Computed values

r2SCAN+D4 predicts that N2S3Cl2 in P1, triclinic has an energy of formation of 0.2 eV/atom.
HSE predicts that LiVI3 in R3c has a calculated least direct gap of 3.17 eV.
r²SCAN predicts that Y2Ni11Al6 in R-3m, rhombohedral has a net moment of 0.0 μB/atom.
r²SCAN predicts that TlPd2Se3 in P-3m1 has a calculated band gap of 0.2 eV.
r²SCAN gives elpasolite Rb2NaLuF6 a density of 4.77 g/cm³, an energy above competing phases of -32 meV/atom and a cohesive energy of 4.79 eV/atom.
r²SCAN predicts that Tl4Mn3Cl12 in I4/mmm, tetragonal has a calculated least direct gap of 0.34 eV.
HSE gives Cs2AgBSe4 in P-1, triclinic a calculated band gap of 2.5 eV.
r2SCAN+U+rVV10 gives RbMnFeCl6 in F-43m a largest atomic moment of 4.36 μB, a magnetisation of 0.00 T and a lead of parallel spins over the best other order of -179 meV per magnetic atom.